Calculated properties

| Compound | Symmetry | Method | Result |
|---|---|---|---|
| K3VTe4 | I-43m | r2SCAN + spin-orbit coupling | valence split off energy 0.42 eV; valence spin splitting 1 meV; conduction spin splitting 1 meV |
| orthorhombic manganese selenate | Cmcm, orthorhombic | r2SCAN+U | gap slope with pressure -25.5 meV/GPa; calculated gap slope with log volume 1.45 eV; calculated least direct gap slope with log volume 3.34 eV; log moment slope with log volume 0.06; hydrostatic bulk modulus 56.7 GPa |
| DyFe2Si2 | I4/mmm | DFT-r2SCAN | interband ε2 (0.5 eV) 41; interband ε2 (0.75 eV) 32; interband ε2 (1 eV) 26; interband ε2 (1.25 eV) 22; interband ε2 (1.5 eV) 20; interband ε2 (2 eV) 15 |
| hexagonal NbWIr6 | P-6m2, hexagonal | DFT-r2SCAN | formation energy -0.5 eV per atom |